| Compound | Space group | Functional | Result |
|---|---|---|---|
| CaBi2O6 (calcium bismuth oxide) | P-31m | r²SCAN | splitting of the top two valence bands 0.10 eV |
| Ba5V2O4S8 | Cmce | r²SCAN | number of electrons in occupied 3p states per S atom 4.8; S 3p-band center vs. VBM (occupied states) -2.33 eV |
| Mg2PtGe (magnesium platinum germanide) | P63/mmc | r²SCAN | density of states at the Fermi energy 0.18 per eV per atom |
| Ba5SrPt4 intermetallic | C2/m | r²SCAN | total spin magnetization with SOC 0.60 μB per formula unit |
| C14H14N4O2 | P21/c | r²SCAN+rVV10 | mean C Bader volume 9.3 Å³; mean H Bader volume 5.5 Å³; mean O Bader volume 18.1 Å³; mean N Bader volume 14.4 Å³ |
| Y11Mg9Pt4 intermetallic | Cmmm | r²SCAN | calculated energy gap including spin-orbit interaction 0.00 eV |
| Ag4InF7 (silver indium fluoride) | P-1 | r²SCAN | hull distance 48 meV per atom; cohesive energy per atom 3.35 eV/atom; ρ 6.52 g/cc |
| TbCuPb intermetallic | P63mc | r²SCAN | density of states at the Fermi energy 0.12 per eV per atom |